DFT results

an As vacancy with added F near the interface of Al2O3 on cation-terminated In0.5Ga0.5As(001), 4.9 Å into the In0.5Ga0.5As from interface 1, the upper cation-terminated (001) face of In0.5Ga0.5As against Al2O3
functional: HSE06
remark: one site in one model; one charge is only metastable; includes a wider rearrangement of the stack; this method missed its lab check
transition level above valence band of In0.5Ga0.5As (+2/+1): 0.70 eV